Formula  Symmetry  Theory  Modulus of rigidity (G) [GPa]  E [GPa]
Pd2AgBi  Pmma  r2SCAN+rVV10  27  75
CeNi2Si2  I4/mmm  DFT (r2SCAN)  72  184
W3B2  Cmmm  DFT (PBEsol)  200  505
Rh4GaSi3  R3  DFT (r2SCAN)  77  205
NiRh2F9  P321  DFT (r2SCAN)  34  81
Cu2Au3  I4/mmm  DFT (r2SCAN)  28  79
TbTiP  P4/nmm  DFT (r2SCAN)  67  167
La2Ir3Ge5  Ibam  DFT (r2SCAN)  65  169
Zr3TiO  Pm-3m  r2SCAN+rVV10  77  195
CaMgF4  C2/c  DFT (r2SCAN)  43  111
K4SiSe4  P42/nmc  r2SCAN+rVV10  9  25
Zr2RhCu  P21/m  DFT (r2SCAN)  40  109
Au2(SeO3)2(SeO4)  Cmc21  r2SCAN+rVV10  21  53
La2MoO6  I41/acd  r2SCAN+U  48  125
Fe4CoAlB2  I4/mcm  DFT (r2SCAN)  96  244
La5GeSe4  I4/m  DFT (r2SCAN)  38  96
BiSc6Te5  C2/m  r2SCAN+rVV10  34  89
MgZnSi2P4  I-4  DFT (r2SCAN)  47  119
Lu6N5  C2/m  DFT (r2SCAN)  124  294
Pt7CrN16  R-3  DFT (r2SCAN)  181  451
Er6Ag2In  Immm  DFT (r2SCAN)  21  56
Mn4FeAl5  P4/mmm  DFT (r2SCAN)  73  178
Mo3N2  R-3m  r2SCAN+rVV10  158  411
RuGe53  F-43m  DFT (r2SCAN)  54  130